{"compound": "MgSrNF", "space_group": "R3m, rhombohedral", "method": "DFT (PBEsol)", "ΔE_f [eV atom⁻¹]": -1.7}
{"compound": "Ba2InO3Br", "space_group": "P4/nmm, tetragonal", "method": "PBEsol+D3(BJ)", "remark": "doubtful: it includes the strain energy of another functional's geometry", "ΔE_f [eV atom⁻¹]": -2.5}
{"compound": "Ba2Ti3O8", "space_group": "C2/m, monoclinic", "method": "SevenNet-l3i5 (machine-learned potential)", "ΔE_f [eV atom⁻¹]": -3.0}
{"compound": "K2TeBr4I2", "space_group": "I4/m", "method": "rSCAN", "remark": "doubtful: it includes the strain energy of another functional's geometry", "ΔE_f [eV atom⁻¹]": -1.2}
{"compound": "Ga5Al3As8", "space_group": "Amm2, orthorhombic", "method": "PET-OMAD-S (machine-learned potential)", "ΔE_f [eV atom⁻¹]": -0.4}
{"compound": "Ti4C5", "space_group": "I4/m, tetragonal", "method": "DFT (r2SCAN)", "ΔE_f [eV atom⁻¹]": -0.2}
{"compound": "BaSiF6", "space_group": "R-3m, rhombohedral", "method": "DFT (PBEsol)", "ΔE_f [eV atom⁻¹]": -3.6, "lab value": "formation enthalpy -677.42 kcal/mol"}
{"compound": "Hf4ZnC2P", "space_group": "P-6m2, hexagonal", "method": "DFT (PBEsol)", "ΔE_f [eV atom⁻¹]": -0.9}
{"compound": "MoPt3", "space_group": "Pmmn, orthorhombic", "method": "hybrid DFT (HSE06)", "ΔE_f [eV atom⁻¹]": -0.3}
{"compound": "LiGePSe", "space_group": "R3m, rhombohedral", "method": "revTPSS", "remark": "doubtful: it includes the strain energy of another functional's geometry", "ΔE_f [eV atom⁻¹]": -0.5}
{"compound": "Ga3PAsSb", "space_group": "Cm, monoclinic", "method": "DFT (PBEsol)", "ΔE_f [eV atom⁻¹]": -0.2}
{"compound": "La2YO3", "space_group": "P-3m1", "method": "hybrid DFT (HSE06)", "ΔE_f [eV atom⁻¹]": -2.9}
{"compound": "Cs2Al2SeS3", "space_group": "Pm, monoclinic", "method": "DFT (r2SCAN)", "ΔE_f [eV atom⁻¹]": -1.5}
{"compound": "VReP2", "space_group": "P-3m1, trigonal", "method": "RPA@r2SCAN", "ΔE_f [eV atom⁻¹]": -0.5}
{"compound": "Fe5Ir", "space_group": "Cmmm", "method": "rev-vdW-DF2", "remark": "doubtful: it includes the strain energy of another functional's geometry", "ΔE_f [eV atom⁻¹]": 0.0}
{"compound": "Li3BiS4", "space_group": "I-42m, tetragonal", "method": "TM", "remark": "doubtful: it includes the strain energy of another functional's geometry", "ΔE_f [eV atom⁻¹]": -0.8}
{"compound": "MnReAl10", "space_group": "Imm2, orthorhombic", "method": "hybrid DFT (HSE06)", "ΔE_f [eV atom⁻¹]": 0.0}
{"compound": "RbAgAlF6", "space_group": "C2", "method": "SOGGA", "ΔE_f [eV atom⁻¹]": -2.5}
{"compound": "Al4NPBi2", "space_group": "Pm, monoclinic", "method": "MACE-MPA-0 (machine-learned potential)", "remark": "doubtful: it relaxed to a cell whose proportions differ from the given one's by over 8%", "ΔE_f [eV atom⁻¹]": -0.2}
{"compound": "Ba3CaTe4", "space_group": "P4/mmm, tetragonal", "method": "DFT (r2SCAN)", "ΔE_f [eV atom⁻¹]": -2.0}
{"compound": "Al3Sc2Au2Zn", "space_group": "P-4m2, tetragonal", "method": "optB86b-vdW", "remark": "doubtful: it includes the strain energy of another functional's geometry", "ΔE_f [eV atom⁻¹]": -0.5}
{"compound": "Na3Sr3AsSb2", "space_group": "P-62m, hexagonal", "method": "PET-OMat-S (machine-learned potential)", "ΔE_f [eV atom⁻¹]": -0.8}
{"compound": "Li2CrO2", "space_group": "P-3m1, trigonal", "method": "hybrid DFT (HSE06)", "remark": "not the ground state", "ΔE_f [eV atom⁻¹]": -1.7}
{"compound": "BaSrLi4", "space_group": "Immm, orthorhombic", "method": "r2SCAN+rVV10", "ΔE_f [eV atom⁻¹]": 0.0}